Computed values

According to finite-field PBEsol, those unreacted O-H bonds that were held in place (2 per cell) around the step O-HfCl3* + glycol → O-HfCl2(OCH2CH2OH)* + HCl (earlier: HfCl4 binds at O-H and loses Cl as HCl) on α-cristobalite SiO₂(101) with a single-silanol density of 4.9 nm⁻² (computational cell 1.6 nm² in area) (remark: not checked against measurements; another conformer than in r2SCAN+rVV10; the product may have lower forms; each bond is taken as a local mode) has a sum of the infrared intensities of their stretching vibrations after the step, for light polarized along the surface normal of 22 km/mol.
According to finite-field PBEsol, those unreacted Si-H bonds that were held in place (5 per cell) around the step Si-H* + CoCp2 → Si-C5H5* + CoH(C5H5) on H/Si(100)-(2×1) at 1 ML coverage (one H on each dimerized Si) (computational cell 1.2 nm² in area) (remark: not checked against measurements; the product may have lower forms; each bond is taken as a local mode) has a sum of the infrared intensities of their stretching vibrations after the step, for light polarized along the surface normal of 60 km/mol.